DFT results

Within DFT (r2SCAN), Fe6GaGe (space group P4/mmm) is found to have a 3d-projected electron count per Fe site in the occupied bands of 6.8, a centroid of the occupied Fe 3d PDOS (E_F = 0) of -2.67 eV, a 4s-projected electron count per Ga site in the occupied bands of 1.3, a centroid of the occupied Ga 4s PDOS (E_F = 0) of -7.95 eV, a 4p-projected electron count per Ga site in the occupied bands of 2.9 and a centroid of the occupied Ga 4p PDOS (E_F = 0) of -3.97 eV.
Sc6InGa5 (space group Immm) was studied in DFT (r2SCAN), where its 4s-projected electron count per Ga site in the occupied bands equals 1.2, its centroid of the occupied Ga 4s PDOS (E_F = 0) equals -6.79 eV, its 4p-projected electron count per Ga site in the occupied bands equals 2.4 and its centroid of the occupied Ga 4p PDOS (E_F = 0) equals -2.76 eV.
Pd2AuSi4 (space group R-3m) was studied in DFT (r2SCAN), where its 4d-projected electron count per Pd site in the occupied bands equals 9.2, its centroid of the occupied Pd 4d PDOS (E_F = 0) equals -4.89 eV, its 5d-projected electron count per Au site in the occupied bands equals 9.5, its centroid of the occupied Au 5d PDOS (E_F = 0) equals -5.71 eV, its 3p-projected electron count per Si site in the occupied bands equals 2.7 and its centroid of the occupied Si 3p PDOS (E_F = 0) equals -4.17 eV.
Within DFT (r2SCAN), CdAl2B28 (space group P1) is found to have a 4d-projected electron count per Cd site in the occupied bands of 9.9, a barycentre of the filled part of the Cd 4d band referenced to the valence band edge E_v of -9.14 eV, a 3p-projected electron count per Al site in the occupied bands of 1.3, a barycentre of the filled part of the Al 3p band referenced to the valence band edge E_v of -7.69 eV, a 2p-projected electron count per B site in the occupied bands of 2.4 and a barycentre of the filled part of the B 2p band referenced to the valence band edge E_v of -4.93 eV.